Calculated properties

compound & symmetry & method & remark & calculated band gap [eV] \\
\hline
LaCeIr2Ga6 & Amm2 & HSE & - & 0.00 \\
Ba$_2$HfMnO$_6$ & Fm-3m, No. 225 & PBEsol+DMFT & not the ground state & 2.44 \\